Simulation summary

Si (elemental silicon) (Fd-3m, No. 227) ([211] tensile deformation with full transverse and shear relaxation) was studied in PBEsol, where its true tensile stress (at 15% tensile strain) equals 18.4 GPa, its true tensile stress (at 17.5% tensile strain) equals 19.7 GPa, its true tensile stress (at 20% tensile strain) equals 20.3 GPa, its true tensile stress (at 22.5% tensile strain) equals 20.3 GPa and its true tensile stress (at 23.8% tensile strain) equals 20.3 GPa.
SiO2 (silicon(IV) oxide) (P3121, No. 152) (low-quartz structure, uniaxial strain ⊥ (0001), laterally clamped) was studied in r2SCAN, where its true tensile stress (at 33% tensile strain) equals 52.4 GPa, its true tensile stress (at 36% tensile strain) equals 56.5 GPa, its true tensile stress (at 39% tensile strain) equals 60.1 GPa, its true tensile stress (at 40.5% tensile strain) equals 61.7 GPa, its true tensile stress (at 42% tensile strain) equals 62.3 GPa and its true tensile stress (at 42.8% tensile strain) equals 62.6 GPa.